Simulation summary

Calculations on Si-N bond breaking by H2O in the water-solvated Si(NH2)3-NHBH2 cluster model of SiBN (in pure water, 3 extra waters treated explicitly, associative pathway other than the most favorable one found) with r²SCAN-D4/SMD//B3LYP-D4 (remark: this method missed its lab check; ωB97M-V's Si-N barriers are far below those from measured etch rates) yield a Gibbs energy barrier at 25 °C (largest rise from the reactants or any minimum reached first) of 101.4 kJ/mol.
With rev-vdW-DF2, we obtain for bilayer 3R-MoSe2 with stacking sequence AbA-BcB from bottom to top (8 GPa out-of-plane compression, bottom-to-top site notation, anions capitalized) (remark: not checked against measurements) an electrostatic potential step (vacuum above minus below) of -124.9 mV, an interlayer shear mode of rigid layers of 34.3 cm-1, an interlayer breathing mode of rigid layers of 59.7 cm-1, a splitting of the top two valence bands at K of 149 meV and a mean electrostatic potential at the upper layer's atoms minus the lower's of -118.6 mV.
Calculations on an O atom (bonded to 2 In and 2 Ga; 2.99 Å from the defect) at an O vacancy (charge 0; the missing O was bonded to 1 In, 1 Ga and 2 Zn; nearest metals Zn at 1.6 Å, Ga at 1.8 Å, Zn at 1.8 Å, In at 2.9 Å and Zn at 3.4 Å) in a-In–Ga–Zn–O with cation ratio In:Ga:Zn = 2:1:2 with LAK on r²SCAN geometries (remark: such values missed their lab check; a learned potential made the glass) yield a quadrupole coupling C_Q of ¹⁷O of -1.14 MHz.
Calculations on Y2CH2 (P-3m1) (r2SCAN structure) with PBEsol + Boltzmann transport with a constant relaxation time (remark: the same calculation in r2SCAN missed its lab check on Hall coefficients for a constant mean free path; the mean Hall coefficient's sign depends on the scattering that is assumed) yield an ordinary weak-field Hall coefficient at 295 K (negative if electron-like) (field along a) of 16.0 ×10⁻¹⁰ m³/C, an ordinary weak-field Hall coefficient at 295 K (negative if electron-like) (field along c) of 24.8 ×10⁻¹⁰ m³/C and an ordinary weak-field Hall coefficient at 295 K (negative if electron-like) (averaged over directions) of 18.9 ×10⁻¹⁰ m³/C.
With a mean-field microkinetic model on RPBE//rev-vdW-DF2 (worse than guessing on published processes), we obtain for Ni(tmeda)Cl2/SiH3CH3 thermal ALD of NiSi2 on Si-terminated NiSi2(111) (doses: 10 Pa for 2 s then 100 Pa for 10 s, with 5 s purges, tmeda: tetramethylethylenediamine) (remark: this model missed its lab check; growth from the precursor alone may be false; the model has no sink for the precursor's carbon, so any that stays limits growth; some by-products' volatility is assumed; the precursor may be bound too weakly, as this method favours another spin; saturation is unsure, as dense layers rebuild the surface; no growth of NiSi2; that may be false, as this functional puts deposition too far uphill) a net Ni growth per cycle (100 °C) of 0.00 atoms/nm² and a net Si growth per cycle (100 °C) of 0.00 atoms/nm².
With HSE06, we obtain for a B_N center in β-silicon nitride (#176) (substitutional on Wyckoff letter c (multiplicity 2), silicon coordination number 3, mean neighbour distance 1.73 Å) (remark: a charge may not be stable) a highest stable charge of 2 e.
Calculations on a Ti atom (bonded to 1 O at 2.05 Å and 5 N at 2.08 to 2.15 Å; bonded to the added O; 4.2 Å into the electrode from the electrode's outer plane) at interstitial O (2.4 Å into the electrode from the electrode's outer plane) in a stack of monoclinic ZrO2(010) between TiN(001) electrodes with 5.5 more O per nm² with LAK ΔSCF on r²SCAN geometries (remark: atoms' shifts narrowly missed their lab check; one small model of the interface; includes a wider rearrangement of the stack; atoms move off their sites) yield a core-level Ti 2p binding-energy shift (relative to the same atom without the defect) of 0.11 eV.
With r²SCAN on HSE06 geometries, we obtain for an O_N center in aluminum nitride (AlN) (charge 0, spin 1/2, about Cs symmetry, nucleus: N with 4 Al at 1.87 to 1.89 Å, 1.89 Å from the atom with the most spin, mean of 4 alike) (remark: this charge is never the stable one; in a test radical the isotropic part was over 25% off the all-electron value) an isotropic ¹⁴N hyperfine coupling a of 33.4 MHz and an axial ¹⁴N hyperfine coupling b (A∥ = a + 2b) of 1.84 MHz.
Calculations on the etch step (*O)SiF3 + H2O(g) + H2O(g) → *OH + H2O(g) + SiF3(OH)(g) (H2O breaking the last Si-O back bond, with a second H2O as the proton's relay; once the site has reacted with 2 HF) on amorphous SiO2 with 4.1 OH per nm² (at the Si that starts bonded to F at 1.56, F at 1.57, F at 1.57 and O at 1.60 Å, whose 1.60 Å bond breaks, 1.45 nm² cell) with HSE06-D3(BJ)//r²SCAN+rVV10 (remark: r2SCAN+rVV10 missed its lab check on barriers; one patch of a glass that a learned potential made; one site of one small amorphous model; the surface is metastable, as it has a lower form) yield an activation barrier (from the adsorbed state) of 0.75 eV, a transition-state energy (relative to the separated reactants) of -0.42 eV, a reverse barrier (from the adsorbed products) of 0.31 eV and an overall barrier (largest rise from any state to a later one, desorption included) of 1.32 eV.
Calculations on ruthenium aluminide (RuAl) (#221) (biaxial tension, ε_xx = ε_yy, σ_zz = 0, z ⊥ (110)) with r2SCAN (remark: run without spin, though a magnetic state lies lower at the highest stress) yield a lowest phonon frequency (over a small supercell's wavevectors without the translations, negative if imaginary, at 6% biaxial strain) of 1.71 THz.
With PBEsol, we obtain for the 180° ferroelectric domain wall on (100) in tetragonal BaTiO3 (under -3% biaxial strain in the plane normal to the polar axis) (remark: not checked against measurements) a wall energy of 35.4 mJ/m², a barrier for the whole wall to move one step of 164.9 mJ/m² and a change in polarization across the wall of 110.7 μC/cm².
With HSE06, we obtain for a nearest-neighbor B_C–N_C pair in 3C-silicon carbide (lowest formation energy configuration for each q) (remark: not checked against measurements) a relaxation volume (charge 0) of 2.2 Å³, a slope of the formation energy with tensile biaxial strain in the (001) plane (charge 0, minimum over orientations) of -46 meV/%, a slope of the formation energy with tensile biaxial strain in the (001) plane (charge 0, maximum over orientations) of -36 meV/%, a slope of the formation energy with tensile strain under uniaxial stress along [110] (charge 0, minimum over orientations) of -25 meV/% and a slope of the formation energy with tensile strain under uniaxial stress along [110] (charge 0, maximum over orientations) of -18 meV/%.
Calculations on the aqueous equilibrium [VO(O2)(OH)(H2O)3] ⇌ [VO(O2)(OH)2]⁻ + 2 H2O + H⁺ (ligand, in any protonation state: peroxide) with ωB97M-V/SMD//B3LYP-D4 with no outer waters and a literature proton hydration energy (remark: this method missed its lab check; the method's mean absolute error on like measurements is 4.1 log units) yield a pKa at 25 °C of -7.5 and a standard Gibbs energy of reaction at 25 °C of -42.9 kJ/mol.
Calculations on vanadium (V, which isn't a vacancy) on Zn's site in wurtzite ZnO (P63mc) (charge +2, spin 1/2, about Cs symmetry, nucleus: O with 1 V at 1.80 Å and 3 Zn at 2.10 to 2.17 Å, 1.8 Å from the atom with the most spin) with HSE06 yield a net p spin on the atom (in its PAW sphere) of -0.008 electrons.
With harmonic transition-state theory on optB88-vdW//rev-vdW-DF2, we obtain for the surface step TiI4* + AlI3* → AlI4* + TiI3* on the aluminum-terminated (110) face of Al3Ti (remark: the same calculation in rev-vdW-DF2 missed its lab check on barriers; a pose with a barely broken bond is lower; the program warned about an electronic state; close to its periodic image, so may depend on the cell's size; only an estimate, as no saddle converged; further bonds break past the saddle) a log10 of the backward rate constant in s⁻¹ (300 °C, per site at unit coverages) of 8.1.
Calculations on a Ga atom (bonded to 4 O at 1.82 to 1.90 Å) in a-In–Ga–Zn–O with cation ratio In:Ga:Zn = 4:2:3 (quenched sample no. 4, free of defects) with r²SCAN with semicore states (remark: such values missed their lab check; a learned potential made the glass) yield a quadrupole coupling C_Q of ⁷¹Ga of 18.6 MHz.
Calculations on the Si–O bond-breaking reaction of the HF2⁻ anion with the hafnium silicate cluster Si(OH)3-OHf(OH)3 in water (associative pathway, 3 additional explicit waters, etchant concentration 1 mol/L) with ωB97M-V/C-PCM//B3LYP-D4 (remark: this method missed its lab check; includes the metal's uptake of water; the metal may hold too few waters; forms with a further bridge, which can be much lower, were left out) yield a Gibbs energy of the reactant complex relative to the separated reactants (25 °C) of -70.7 kJ/mol, a Gibbs energy of the first transition state relative to the separated reactants (Si-F forms and H transfer, 25 °C) of -23.0 kJ/mol, a Gibbs energy of the intermediate relative to the separated reactants (adduct, 25 °C) of -51.4 kJ/mol, a Gibbs energy of the second transition state relative to the separated reactants (Si-O breaks, 25 °C) of -49.2 kJ/mol and a Gibbs energy of the product complex relative to the separated reactants (25 °C) of -99.4 kJ/mol.
Calculations on a Zn atom (bonded to 4 O; 3.89 Å from the defect) at an O vacancy holding two H (charge 0; as two H on metals; the missing O was bonded to 1 In, 1 Ga and 2 Zn; nearest metals Ga at 1.8 Å, Zn at 2.0 Å, In at 2.2 Å, Zn at 2.3 Å and In at 3.6 Å) in amorphous InGaZnO4 cooled from the melt at 270 K/ps with HSE06 on r²SCAN geometries (remark: such values missed their lab check; a learned potential made the glass) yield a quadrupole coupling C_Q of ⁶⁷Zn of 24.7 MHz.
Calculations on Ti substituting for Co at the coincidence interface of Si-terminated CoSi2(111) with Ta-terminated WC-type TaN(0001) (solute coverage 1 atom per 0.86 nm², 7:12 coincidence cell, 10.9° rotation, TaN strained -2.2% and -2.2%) with PBEsol (remark: not checked against measurements; an idealized interface, with no sites tried inside the TaN) yield a segregation energy from a substitutional site in bulk CoSi2 (negative if bound) (most stable site) of -0.74 eV.
With HSE06 on r²SCAN+rVV10 geometries, we obtain for polar orthorhombic HfO2 (space group 29) with cation-site Mg at 3.12% and compensating O vacancies on 1.56% of the O sublattice (film orientation (111), +3% biaxial strain, single quasi-random Hf31MgO63 supercell, lowest unconstrained path located for switching 32 formula units) (remark: not checked against measurements) a switching barrier of 23.3 meV per formula unit.
Calculations on the reaction Ru(dmbd)(CO)3 → Ru(dmbd)(CO)2* + CO* (Ru(dmbd)(CO)3 = tricarbonyl(2,3-dimethylbutadiene)ruthenium) at a full inhibitor layer of 3-hexyne (bound by hexyne → C6H9* + ½ H2; 3.2 per nm²) on clean (0001) surface of ruthenium (1.57 nm² surface unit cell) with r²SCAN+rVV10 yield a Bader charge of the reacting C atom at the transition state of 1.07 e.
With r2SCAN, we obtain for an O atom (bonded to 3 Ga; 2.60 Å from the defect) at interstitial H (charge -1; as H on metal; nearest metals Ga at 1.5 Å, Ga at 2.9 Å, Ga at 2.9 Å, Ga at 3.0 Å and Ga at 3.0 Å) in Ga2O3 (amorphous) (remark: such values missed their lab check; a learned potential made the glass; usually not the lowest form at this charge; includes a lasting rearrangement of the glass) a quadrupole coupling C_Q of ¹⁷O of 6.53 MHz and a field-gradient asymmetry η of 0.21.
Calculations on the reaction Mo(NtBu)2(NMe2)2 → Mo(NtBu)2(NMe2)* + NMe2* (Mo(NtBu)2(NMe2)2 = bis(tert-butylimido)bis(dimethylamido)molybdenum) at a full inhibitor layer of 3-hexyne (bound by hexyne → C6H9* + ½ H2; 2.8 per nm²), less one molecule per cell, on pristine (100) surface of TiN (10 Pa gas pressure, 1.78 nm² cell) with transition-state theory on optB88-vdW//r²SCAN+rVV10 (remark: not checked against measurements; a product has no bond to the surface, and might desorb; from a constrained structure, not a true saddle; the product can fall back, so it assumes a further step that takes 1 s; with estimated vibrations) yield a log10 of the net rate per site in s⁻¹, ignoring competing reactions (150 °C) of -12.9, a log10 of the net rate per site in s⁻¹, ignoring competing reactions (250 °C) of -14.1 and a log10 of the net rate per site in s⁻¹, ignoring competing reactions (350 °C) of -14.9.
With ωB97M(2)//PBE0-D3(BJ), we obtain for the gas-phase reaction PH2(SH) → PH2 + SH (remark: not checked against measurements) a bond dissociation enthalpy at 298 K of 279.8 kJ/mol.
Calculations on C in place of one Pd atom 2.3 Å below the Pd(111) surface (C relaxes off the site) with BEEF-vdW on rescaled rev-vdW-DF2 geometries (remark: the same calculation in rev-vdW-DF2 missed its lab check on pure metals) yield a substitution energy (C taken from gaseous CH4 minus 2 H2, Pd returned to solid Pd) of 2.38 eV and a segregation energy (from the like site 4.5 Å deep, negative if this site is favored) of -0.29 eV.
Calculations on a single Rh adatom on Rh(111) with Si in a quarter of its top layer with transition-state theory on PBEsol (remark: not checked against measurements; the added element's arrangement is assumed) yield a rate per path of hopping in the easiest direction (25 °C) of 1.6e-07 s⁻¹, a rate per path of hopping in the easiest direction (100 °C) of 0.0012 s⁻¹, a rate per path of hopping in the easiest direction (250 °C) of 31 s⁻¹ and a rate per path of hopping in the easiest direction (400 °C) of 8600 s⁻¹.
Calculations on the abstraction reaction Al(CH3)2Cl + Cl → Al(CH2)(CH3)Cl + HCl in the gas phase with transition-state theory with Eckart tunneling on PW6B95-D3(BJ)//ωB97X-D3(BJ) (remark: in ωB97M-V at 300 °C it's limited by collisions, so only an upper bound; overstated, as the saddle lies below the reactants; the pair may be trapped as a complex) yield a log10 of the rate constant in cm³ molecule⁻¹ s⁻¹ (100 °C, high-pressure limit) of -9.4, a log10 of the rate constant in cm³ molecule⁻¹ s⁻¹ (200 °C, high-pressure limit) of -9.3, a log10 of the rate constant in cm³ molecule⁻¹ s⁻¹ (300 °C, high-pressure limit) of -9.4 and a log10 of the rate constant in cm³ molecule⁻¹ s⁻¹ (400 °C, high-pressure limit) of -9.5.
Calculations on Ge-substituted Pca2₁ ZrO2, 6.25% of cation sites (ε = +1% (biaxial), (111) film, Zr30Ge2O64 SQS supercell, uniform P reversal along the tetragonal-mediated path) with PBEsol (remark: the same calculation in r2SCAN+rVV10 missed its lab check; real films switch at far lower fields) yield an intrinsic coercive field from the path's steepest slope (forward) of 8.1 MV/cm and an intrinsic coercive field from the path's steepest slope (backward) of 6.2 MV/cm.
With ωB97M-V//ωB97X-D3(BJ), we obtain for the dissociation of gas-phase POI⁺ into PO⁺ and I (remark: not checked against measurements) a dissociation energy at 0 K of 1.00 eV.
Calculations on BN* → B* + N* on Si-terminated tetragonal MoSi2(112) with harmonic transition-state theory on optB88-vdW//rev-vdW-DF2 (remark: the same calculation in rev-vdW-DF2 missed its lab check on barriers; the surface itself rearranges; an adsorbed atom has sunk below the surface) yield a log10 of the backward rate constant in s⁻¹ (300 °C, per site at unit coverages) of 0.2.
Calculations on a Re_Si center in silicon (Si) (lowest formation energy configuration for each q) with HSE06 (remark: a charge isn't stable at this strain) yield a transition level above the valence band top at -2% biaxial strain in the (001) plane in the most favourable orientation (+1/0) of -0.124 eV, a transition level above the valence band top at +2% biaxial strain in the (001) plane in the most favourable orientation (+1/0) of -0.140 eV, a transition level above the valence band top at -1% strain under uniaxial stress along [110] in the most favourable orientation (+1/0) of -0.060 eV and a transition level above the valence band top at +1% strain under uniaxial stress along [110] in the most favourable orientation (+1/0) of -0.010 eV.
With PBE0-D3(BJ)//ωB97X-D3(BJ), we obtain for the reaction Zn(SiH3)(g) + e⁻ → Zn(g) + SiH3⁺(g) + 2e⁻ (remark: not checked against measurements) a thermochemical threshold energy at 0 K of 8.90 eV.